| Compound | Space group | Theory | Result |
|---|---|---|---|
| Br₈H₂OsTl | C2/m | r²SCAN+rVV10 | average Bader volume of Tl 31.8 Å^3; average Bader volume of Os 14.8 Å^3; average Bader volume of H 4.7 Å^3; average Bader volume of Br 34.1 Å^3 |
| strontium chromium iridium phosphide (SrCrIrP₂) | I-4m2 | r²SCAN | average Bader volume of Sr 18.6 Å^3; average Bader volume of Cr 10.9 Å^3; average Bader volume of Ir 20.8 Å^3; average Bader volume of P 21.3 Å^3 |